{"formula": "interstitial O near the interface of Al2SiO5 on GaN(0001)", "case": "4.6 Å into the amorphous Al2SiO5 from interface 2, the N face, (000-1), of GaN against Al2SiO5, bonded to 2 Al + 1 O at charge 0, bonded to 2 Al at charge -2", "xc": "r²SCAN", "remark": "one site in one model; a metastable level in HSE06; includes a wider rearrangement of the stack; the defect moves or rebonds away from this site; its depth differs with its charge; the same calculation in HSE06 missed its lab check", "defect transition level (-1/-2) above EV of GaN [eV]": 0.43}
{"formula": "freestanding (0001)-oriented film of wurtzite ZnO (P63mc, 10 cation layers thick)", "case": "2×2 lateral supercell (A = 36 Å²), F⁻ anions added on the positive polar face and H⁺ cations on the negative one, 2 per face", "xc": "r2SCAN on r2SCAN+rVV10 geometries", "remark": "not checked against measurements; sensitive to the arrangement of H", "vacuum level on the side the polarization points toward minus that on the opposite side [eV]": 2.50}
{"formula": "reaction Al(CH3)2Cl* → Al(CH3)2* + Cl* on Al-terminated θ-CuAl2(001) precovered with 2.2 Me-amd per nm²", "case": "1.83 nm² cell, Me-amd: N,N'-dimethylacetamidinate", "xc": "harmonic transition-state theory on r2SCAN+rVV10//rev-vdW-DF2", "remark": "the same calculation in rev-vdW-DF2 missed its lab check on clean surfaces' barriers; the layer has a lower arrangement that the search missed; counts from the reactant's rearranged layer; the top may be too high, as its layer is in a higher form than the reactant's; may be too fast, as any rise to the separated fragments isn't counted", "log10(sr) at 300 °C, with sr the reactive sticking coefficient without blocking by the layer": 0.0}
{"formula": "amorphous SiO2 with 4.1 OH per nm²", "case": "etch step (*O)SiF3 + HF(g) + NH3(g) → *OH + NH3(g) + SiF4(g) (HF breaking the last Si-O back bond, with NH3 as the proton's relay; once the site has reacted with 2 HF), at a site where one Si atom starts bonded to F at 1.57, F at 1.57, F at 1.57, O at 1.59 Å, 1.45 nm² cell", "xc": "ωB97M-V//r2SCAN+rVV10 with a CCSD(T) cluster correction", "remark": "not checked against measurements; one patch of a glass that a learned potential made; one site of one small amorphous model; the surface is metastable, as it has a lower form", "energy change on desorption of both gaseous products [eV]": 0.91}
{"formula": "amorphous indium-gallium oxide (2:1 In:Ga)", "case": "O atom (neighbours Ga at 1.92 Å (which has 6 O), Ga at 1.97 Å (5 O), In at 2.06 Å (5 O); 2.52 Å from the defect) at an O vacancy (charge 0; the missing O was bonded to 2 In and 1 Ga; nearest metals Ga at 1.5 Å, In at 1.9 Å, In at 2.4 Å, In at 3.2 Å and Ga at 3.3 Å), broadening of 1 eV, energy axis shifted so the ZnO peak matches experiment", "xc": "r2SCAN with a full core hole", "remark": "such values missed their lab check; a learned potential made the glass", "onset energy of the oxygen K-edge NEXAFS spectrum at the 0.25 Mb level [eV]": 531.93, "O K-edge XAS centroid (528–548 eV) [eV]": 538.86, "photon energy of the 1st of 3 absorption maxima at the oxygen K edge [eV]": 534.5, "energy of the 2nd of 3 maxima in the oxygen K-edge X-ray absorption spectrum [eV]": 538.2, "photon energy at the 3rd of 3 O K-edge absorption maxima [eV]": 542.0}
{"formula": "ferroelectric SrBi2Ta2O9", "case": "Mn_i", "xc": "r2SCAN with HSE06 band edges", "remark": "a lower state may be missing; the carriers may be the host's own; a charge may not be stable; a further charge may be stable", "highest stable charge q [e]": 7}
{"formula": "Ru", "sg": "Fm-3m", "case": "(001)[100] shear loading, all other σij = 0", "xc": "r²SCAN", "remark": "past the first instability in r2SCAN", "strain energy at 7% shear strain [meV per atom]": 52.8, "strain energy at 10.5% shear strain [meV per atom]": 116.5, "strain energy at 14% shear strain [meV per atom]": 199.6, "strain energy at 17.5% shear strain [meV per atom]": 297.5, "strain energy at 21% shear strain [meV per atom]": 404.3, "strain energy at 21.9% shear strain [meV per atom]": 432.0}
{"formula": "cubic Y2O3", "sg": "Ia-3", "case": "vanadium (V, which isn't a vacancy) on Y's site, on the Y site with 6 O neighbours at a mean 2.28 Å, net spin 0 μB at charge +2 and 1 μB at charge +1", "xc": "HISS", "configuration-coordinate difference ΔQ between the q = +2 and q = +1 equilibrium geometries [amu^½ Å]": 3.34, "maximum displacement of any atom between the q = +2 and q = +1 geometries [Å]": 0.24}
{"formula": "SiH3Cl adsorbed on Si-terminated NbSi2(10-12) precovered with 9.1 Cl per nm²", "case": "1.53 nm² cell", "xc": "rev-vdW-DF2", "remark": "the surface itself rearranges; the layer rearranges into a lower form than its reference; an adsorbed state may be short-lived; the layer has a lower arrangement that the search missed; the search may have missed a lower arrangement of the layer; may include a further rebuilding of the surface", "Si–H bond length in the adsorbate [Å]": 1.49, "Si–Cl bond length in the adsorbate [Å]": 2.08}
{"formula": "amorphous indium-zinc oxide (1:1 In:Zn)", "case": "O atom (bonded to 3 In and 1 Zn; 3.47 Å from the defect) at an O vacancy (charge +2; the missing O was bonded to 3 In and 1 Zn; nearest metals In at 2.0 Å, Zn at 2.2 Å, In at 2.4 Å, In at 2.5 Å and In at 3.5 Å)", "xc": "LAK on r2SCAN geometries", "remark": "such values missed their lab check; a learned potential made the glass", "¹⁷O quadrupolar coupling constant C_Q [MHz]": 1.62}
{"formula": "alpha-Al2O3", "sg": "R-3c", "case": "Mg_Al-C_O associate, charge 0, spin 1/2, about C1 symmetry, nucleus: O with 4 Al at 1.83 to 1.98 Å, 2.5 Å from the atom with the most spin", "xc": "PBEsol on HSE06 geometries", "¹⁷O isotropic hyperfine coupling constant [MHz]": -19.4, "A_dip(¹⁷O) (A∥ = A_iso + 2A_dip) [MHz]": -10.9, "oxygen-17 quadrupole coupling constant (QCC) [MHz]": 2.30, "net unpaired spin inside the atomic Voronoi polyhedron [electrons]": 0.066}
{"formula": "initially bare a-HfO2 with 15.1 HF adsorbed per nm²", "case": "surface area of 1.20 nm² per cell", "xc": "r2SCAN+rVV10", "remark": "a rebuilt layer, which a real surface needn't reach; from a provisional projection; one patch of a glass that a learned potential made", "initial mean ICOHP of the Hf–O back bonds that survive modification, for surface Hf that ends up lifted and bonded to 6 added F [eV]": -3.96, "⟨ICOHP⟩ of intact Hf–O back bonds after modification (lifted surface Hf carrying 6 added F) [eV]": -4.27}